Calculated properties

NbNi3 [Fmmm] by r2SCAN => DOS near E$_{F}$ (about ±0.4 eV) 0.489 states/eV per atom, highest zone-center phonon frequency of the computed cell 261.8 cm⁻¹
B$_{5}$N$_{3}$PAs [No. 44] by GFN1-xTB (tight binding) (remark: without LO-TO splitting) => highest-frequency Γ mode without LO–TO splitting 984 cm⁻¹
Na$_{3}$Ir$_{3}$SeS$_{5}$ [No. 8] by r2SCAN => formation energy per atom -0.84 eV/atom
ordered Hg$_{0.8}$Zn$_{0.2}$S [No. 119], uniaxial strain ε = -0.5% along [100] by Stillinger-Weber (force field) => E(ε) − E(0) 0.136 meV atom⁻¹, σ$_{uniaxial}$ (tensile > 0) -0.368 GPa